DFT results

Within r²SCAN, platinum replacing germanium at the Shockley partial of 30° character in Ge (space group Fd-3m) (Burgers vector 1/6⟨112⟩, line along ⟨110⟩, glide plane (111), core structure: glide set, with its core atoms paired along the line, one defect per 16.1 Å of line) is found to have a distance between Pt and its closest neighboring atom at the core, charge -1 of 2.41 Å, a net atomic charge of Pt at the dislocation core from Löwdin population analysis, charge state -1 of 0.36 e, a Hirshfeld moment on the Pt atom at the dislocation core (q = -1) of 0.16 μ_B, a distance from the dislocation core center to the most stable site, q = -1 of 2.1 Å and a percentage excess in Voronoi volume, in the pristine core, at its preferred site in charge state -1 of 8.5 %.
Within r²SCAN, Pt_i in amorphous HfO2 (charge +4 e, most stable site in each amorphous cell, cell-averaged) (remark: this method missed its lab check; a learned potential made the glass) is found to have a shortest interatomic distance from Pt of 1.98 Å.